First-principles data

At the rev-vdW-DF2 level, Hf2PtS4Te2 in P3m1 shows an E_form of -1.10 eV per atom.
At the hybrid DFT (HSE06) level, K2CdSnI6 in R3 (-2% biaxial strain in the (0001) plane) shows a perpendicular strain ε⊥ along the (0001) normal of 2.733 %.
According to HSE06+D3(BJ), Ca₂CrO₃I in P4/nmm, #129 (using the Ca₂CrO₃Br cell parameters) has a largest local magnetic moment (spin contribution) of 2.473 μ_B.
According to DFT (r2SCAN), VNi₅ in Cmmm, #65 (+3% uniaxial deformation along [001]) has a maximum first-shell Ni–neighbour separation r_max of 2.524 Å and an average lateral strain of -1.050 %.
According to HSE03, NaO in Cmce has a computed minimum direct energy gap of 4.385 eV and an orientationally averaged effective hole mass (harmonic average) of 2.894 mₑ.
At the optPBE-vdW level, C₅H₄N₂Se₂ in P2₁/m, #11 shows a volume of 12.4 Å³/atom.
According to DFT (PBEsol), SrRuFeP₂ in I4̄m2, #119 has a computed bandgap of 0.00 eV.
According to DFT (PBEsol), Co₃Zn₂B₂ in Cmmm, #65 (magnetic ordering: ferromagnetic) has a DOS near EF (about ±0.4 eV) of 0.754 states/eV per atom, a spin polarization around the Fermi energy of -30.07 % and a largest local magnetic moment (spin contribution) of 0.851 μ_B.
At the PET-OMAD-S (machine-learned potential) level, BaZn2Si2O7 in Cmcm (+1.5% shear strain between [100] and [001]) shows a strain energy of 0.460 meV per atom and a shear stress τ of 0.700 GPa.
At the PET-OMat-S (machine-learned potential) level, V4Co5Sb5 in I-4 (+2% biaxial strain in the (100) plane) shows a strain energy of 9.403 meV per atom and a mean in-plane normal stress in the tension-positive convention of 4.218 GPa.
According to GW (G₀W₀@LDA), RbLiSe in P4/nmm, #129 (+2.4% uniaxial deformation along [100]) has a computed bandgap of 3.69 eV.
At the hybrid DFT (HSE06) level, Ti₂Ni₂SiGe in P2₁/m, #11 shows a volume of 13.2 Å³/atom.